Mg2Al5In (space group C222) by HSE12 => bulk modulus K 64 GPa
InAl4As4Sb (space group Imm2) by r2SCAN => bulk modulus K 68 GPa
SnSrTeO<sub>6</sub> (space group P312, #149) by PBEsol => bulk modulus K 95 GPa
Li2CaI4 (space group C2/m) by PET-OMat-S (machine-learned potential) => bulk modulus K 11 GPa
intermetallic MoAu<sub>5</sub> (space group Cmmm, #65) by PBEsol (remark: not the ground state) => bulk modulus K 174 GPa
ordered In<sub>0.5</sub>Al<sub>0.5</sub>P<sub>0.5</sub>As<sub>0.5</sub> (space group P3m1, #156) by PET-OMAD-S (machine-learned potential) => bulk modulus K 65 GPa
Sr<sub>2</sub>SbH (space group P4/nmm, #129) by PBEsol => bulk modulus K 38 GPa
PtNbS<sub>2</sub>Se<sub>2</sub> (space group P-3m1, #164) by rVV10 => bulk modulus K 44 GPa
HP3-silicon disulfide by PET-OMAD-S (machine-learned potential) => bulk modulus K 24 GPa
WHf<sub>2</sub>S<sub>3</sub>Se<sub>3</sub> (space group P3m1, #156) by r²SCAN+rVV10 => bulk modulus K 40 GPa
Mg2V2O7 (space group C2/m) by PET-OMAD-S (machine-learned potential) => bulk modulus K 111 GPa
SnGeMo2O8 (space group Imm2) by PBEsol (remark: not the ground state) => bulk modulus K 222 GPa
CuMg<sub>2</sub>GaS<sub>4</sub> (copper magnesium gallium sulfide) (space group I-4, #82) by PBEsol => bulk modulus K 71 GPa
TiCuAl2 (space group P4/mmm) by PBEsol => bulk modulus K 125 GPa
ZnCd2HgSe4 (space group Cm) by PET-MAD-S 1.6 (machine-learned potential) => bulk modulus K 50 GPa
intermetallic Pt<sub>2</sub>Ag<sub>3</sub>Au<sub>3</sub> (space group Fmmm, #69) by EAM (force field) => bulk modulus K 161 GPa